PBEsol gives the (0 0 1) surface of CaBi2 (Cmcm) (6.8 Å slab) a work function φ of 3.95 eV.
revPBE predicts that the (11-20) surface of VSnH (P-6m2) (4.9 Å slab) has a work function φ of 3.39 eV.
LDA predicts that the (0 1 0) surface of Ba3Cd2Sb4 (C2/m) (7.4 Å slab) has a work function φ of 3.63 eV.
LDA predicts that the (1 0 0) surface of tetragonal diiron arsenide (9.2 Å slab) has a work function φ of 4.70 eV.
PBE predicts that a (001) surface slab of nickel monosilicide (around 8 Å in thickness) has a work function φ of 4.49 eV.
PBEsol gives the (100) surface of HfTiN (Pmn21) (6.2 Å film) a work function φ of 3.29 eV.
RPBE+D3 gives the (0 0 1) surface of CuAl4 (Immm) (21.1 Å slab) a work function φ of 3.89 eV.
PBE+rVV10L gives an atomically thin sheet of NbSSe (Pm) (2 monolayers) a work function φ of 5.85 eV.
PBE gives the (1 1 0) surface of L10 NiFe (7.1 Å slab) a work function φ of 4.57 eV.
PBEsol gives an atomically thin sheet of cupric sulfide a work function φ of 4.96 eV.
PBE predicts that the (1 1 0) surface of Heusler LiAg2In (Fm-3m) (4.7 Å slab) has a work function φ of 3.70 eV.
PBE gives an atomically thin sheet of SnGeH (H → Cl in the outermost H layer) (remark: doubtful) a work function φ of 6.23 eV.